Calculated properties

- beta-gallium(III) oxide (space group No. 12), Li-Zn pair (Liᵢ–Zn(Ga)), charge +1, spin 1/2, on the Ga site with 4 O at a mean 1.84 Å, about C1 symmetry, nucleus: Ga with 4 O at 1.82 to 1.88 Å, 3.12 Å from the atom with the most spin: DD-PBE0 on HSE06 geometries (remark: the isotropic part lacks core polarization) isotropic hyperfine parameter a(⁶⁹Ga) -32.9 MHz, ⁶⁹Ga anisotropic hyperfine parameter b (A∥ = a + 2b) 0.68 MHz
- aqueous-phase Ga–N bond scission by HF + H₃O⁺ in the GaN model cluster Ga(OH)F(H₂O)-NHGa(OH)₂(H₂O), microsolvated by 3 additional H2O, c(preassociated etchant) = 1 mol/L, entering ligand first adds to the metal center: r2SCAN-D4/SMD//B3LYP-D4 (remark: this method missed its lab check; includes the metal's uptake of water; the metal may hold too few waters; forms with a further bridge, which can be much lower, were left out) Gibbs free energy of the reactant complex relative to the separated reactants at 25 °C -43.4 kJ mol⁻¹, Gibbs free energy of the intermediate (bond intact, new non-water ligand on the metal) relative to the separated reactants at 25 °C -58.6 kJ mol⁻¹, G(TS2) − G(separated reactants) for Ga–N bond breaking with H transfer at 25 °C 15.3 kJ mol⁻¹, product-complex free energy at 25 °C, referenced to the free reactants -93.8 kJ mol⁻¹
- gaseous SnH2Ph, name: dihydrido(phenyl)tin: binary-encounter-Bethe (BEB) theory on G0W0 levels//ωB97X-D3(BJ) (remark: not checked against measurements) electron energy at which the ionization cross section peaks 65 eV
- quartz (silicon dioxide) (space group No. 154), Mg-Mg pair (MgSi–MgSi), ground-state configuration in each charge state: DFT-HSE06 (remark: the supercell may bias an open shell's anisotropy; depends on the cell's size; not checked against measurements) ΔEf (q = -1, EF = E_VBM) at a hydrostatic volume change ΔV/V0 = -1.5% 108 meV, ΔEf (q = -1, EF = E_VBM) at a hydrostatic volume change ΔV/V0 = +1.5% -112 meV, formation enthalpy change of the defect in charge state -1 with +2% equibiaxial strain in the (001) plane, Fermi energy at the valence-band edge -364 meV, ΔE_form (-1% strain, uniaxial stress ∥ [100], q = -1, EF at VBM, most stable orientation) 67 meV, ΔE_form (+1% strain, uniaxial stress ∥ [100], q = -1, EF at VBM, most stable orientation) -105 meV
- one adsorbed Ta atom on an Al(100) substrate: transition-state theory on PBEsol (remark: the same calculation in r2SCAN+rVV10 missed its lab check on barriers; the adatom is metastable, as it's lower once it enters or rearranges the surface; the prefactor is assumed, and may be tenfold off; only a scale, as the barrier is under 3 kT) surface exchange rate per path for the adatom at 250 °C 1.2e+12 s⁻¹, surface exchange rate per path for the adatom at 400 °C 2.5e+12 s⁻¹
- monoclinic hafnia (space group No. 14), La-In pair (LaHf–InHf), charge -1, spin 1/2, about C1 symmetry, nucleus: O with 1 O at 2.12 Å and 3 Hf at 2.16 to 2.18 Å, with the most spin: DD-PBE0 on HSE06 geometries (remark: this charge is never the stable one) isotropic hyperfine interaction with the oxygen-17 nucleus -69.3 MHz, ¹⁷O anisotropic hfi parameter (A∥ − a)/2 -79.5 MHz, electric quadrupole interaction constant eQV_zz/h of O-17 -7.25 MHz, spin density integrated over the atom's Voronoi cell 0.485 electrons
- GaSb (F-43m) with Si on 6.25% of the Sb sites (1.1×10²¹ cm⁻³), periodic array of neutral dopants, at the undoped r2SCAN+rVV10 lattice, no spin-orbit coupling: TASK on r2SCAN geometries (remark: not checked against measurements) Fermi energy measured down from the top of the valence band in the dopant-free host with as many holes and a uniform neutralizing background 0.413 eV
- reaction ScCp2* + H* → Sc(Cp)* + CpH* on Sc/Si-terminated ScSi(010) (axes c < a < b): harmonic transition-state theory on rev-vdW-DF2 (remark: this method missed its lab check on barriers; the path's real top is probably higher; only an estimate, as no saddle converged) lg(kf/s⁻¹) at 200 °C, site-normalised, unit coverages -13.7, lg(kf/s⁻¹) at 300 °C, site-normalised, unit coverages -9.0, lg(kf/s⁻¹) at 400 °C, site-normalised, unit coverages -5.6, log₁₀(k_−1/s⁻¹), reverse step, per site with θ = 1 for each reacting adsorbate, T = 300 °C 6.8
- bare (110)-oriented Cu, band of the antisymmetric deformation of CH3 bonded to N (4 modes per cell) at the reacting site after the step SiMe3(NMe2) → SiMe3* + NMe2*, in-plane cell area of 1.1 nm²: DFT-PBEsol (remark: not checked against measurements; the product may have lower forms) out-of-plane IR intensity per cell 3.2 km/mol
- amorphous In-Ga mixed oxide with a molar In-to-Ga ratio of 1:5, Ga atom (bonded to 4 O; to 5 O without the defect; 3.34 Å from the defect) at interstitial H (charge -1; as a hydroxyl; nearest metals Ga at 2.3 Å, Ga at 2.6 Å, In at 2.7 Å, Ga at 2.8 Å and Ga at 3.1 Å): HSE06 on r2SCAN geometries (remark: such values missed their lab check; a learned potential made the glass; metals trap two of the electrons, and in HSE06 such forms are almost never as stable as charge +1) ⁷¹Ga QCC (C_Q) 26.8 MHz
- zinc-blende silicon carbide, substitutional Pt on the Si site (PtSi), N↑ − N↓ equivalent to 0 μB at q = +2 and 1 μB at q = +1: HISS (remark: the same atoms are lower as another defect; such values missed their lab check) luminescence band width at 0 K for capture of a hole by the defect with charge +1 0.34 eV
- pristine (101̄0) face of AlN, ordered monolayer of the alcohol C12H26O (R-OH → RO* + H*, R = dodecyl, H* on a surface anion), areal density 3.24 nm⁻², 1-molecule supercell: optB88-vdW on rev-vdW-DF2 geometries (remark: not checked against measurements) reaction energy per molecule relative to the uncoated surface and gas-phase molecules (negative = favorable) -4.54 eV